Computed values

formula, system, functional, result
CH3CCC(CH3)O adsorbed on Co/Si-terminated CoSi2(110), -, rev-vdW-DF2, "d(C_ads–Si_surf), shortest 1.88 Å; d(C_ads–Co_surf), shortest 1.95 Å; d(O_ads–Si_surf), shortest 1.75 Å; r_max(C–C), adsorbate-internal bonds 1.51 Å; C–O bond length in the adsorbate 1.37 Å"
CH3C(CH2)CH3 adsorbed on Si-terminated tetragonal MoSi2(112), -, rev-vdW-DF2, "d(C_ads–Si_surf), shortest 1.94 Å; r_max(C–C), adsorbate-internal bonds 1.55 Å"
HCN adsorbed on the Ni/Si-terminated NiSi(111) surface, -, rev-vdW-DF2, "d(C_ads–Si_surf), shortest 1.88 Å; d(C_ads–Ni_surf), shortest 2.08 Å; d(N_ads–Si_surf), shortest 1.77 Å; C–H bond length in the adsorbate 1.10 Å; C–N bond length in the adsorbate 1.43 Å"
CH2 adsorbed on Co/Si-terminated CoSi(100) precovered with 15.4 Si per nm², 1.17 nm² cell, rev-vdW-DF2, "d(C_ads–Si_surf), shortest 1.91 Å; C–H bond length in the adsorbate 1.10 Å"
CHCHCH adsorbed on the Si-terminated C54 TiSi2(111) surface, -, rev-vdW-DF2, "d(C_ads–Si_surf), shortest 1.83 Å; d(C_ads–Ti_surf), shortest 2.39 Å; longest C–H bond in the adsorbed species 1.10 Å; adsorbate C–C bond length 1.41 Å"
SiICH2CHCH2/NiSi2(111) (Si-terminated), -, rev-vdW-DF2, "d(C_ads–Si_surf), shortest 1.98 Å; shortest bond between an Si atom of the adsorbate and an Si atom of the surface 2.41 Å; d(Si_ads–Ni_surf), shortest 2.43 Å; r_max(C–C), adsorbate-internal bonds 1.57 Å; C–Si bond length in the adsorbate 1.91 Å; Si–I bond length in the adsorbate 2.54 Å"
C2/Mo5Si3(110) (Si-terminated), -, rev-vdW-DF2, "d(C_ads–Si_surf), shortest 1.88 Å; d(C_ads–Mo_surf), shortest 2.12 Å; adsorbate C–C bond length 1.34 Å"